DFT results

Formula; Space group; System; Theory; Remark; Result
SiC; F-43m, #216; C interstitial at the Si-core 90° Shockley partial dislocation, Burgers vector 1/6⟨112⟩, line along ⟨110⟩, glide plane (111), core structure: glide set, with the double-period reconstruction, one defect per 12.3 Å of line; dielectric-dependent r2SCAN hybrid on r2SCAN geometries; the same calculation in r2SCAN missed its lab check in Si; Eb to the dislocation (q = +1, Eb > 0 attractive) 3.93 eV
GaAs; F-43m; Ge on As's site at the Ga core of the 90° Shockley partial, Burgers vector 1/6⟨112⟩, line along ⟨110⟩, glide plane (111), core structure: glide set, with the double-period reconstruction, one defect per 16.0 Å of line; r2SCAN; "this method missed its lab check in Si; includes the potential of a charged line, which depends on the cell"; "binding energy to the dislocation (positive = attractive) at a Fermi level 0.21 eV above the VBM 0.69 eV; binding energy to the dislocation (positive = attractive) at a Fermi level 0.82 eV above the VBM 0.09 eV"
Si; Fd-3m, #227; W_i at the core of the undissociated 60° dislocation, Burgers vector 1/2⟨110⟩, line along ⟨110⟩, glide plane (111), core structure: glide set, with a 5/7 ring and its core atoms paired along the line, one defect per 15.4 Å of line; HSE06 on r2SCAN geometries; the same calculation in r2SCAN missed its lab check; "binding energy to the dislocation (positive = attractive) at a Fermi level 0.23 eV above the VBM 0.61 eV; binding energy to the dislocation (positive = attractive) at a Fermi level 0.73 eV above the VBM 0.65 eV"
InP; F-43m, #216; In-site Mg in the core of the 30° In-core Shockley partial, Burgers vector 1/6⟨112⟩, line along ⟨110⟩, glide plane (111), core structure: glide set, with its core atoms paired along the line, one defect per 16.7 Å of line; r2SCAN; "this method missed its lab check in Si; includes the potential of a charged line, which depends on the cell"; "binding energy to the dislocation, positive if they attract, Fermi level 65% of the way up the gap, charge +1 at the core and -1 in the bulk 0.44 eV; Eb to the dislocation (q = -1, Eb > 0 attractive) 0.03 eV"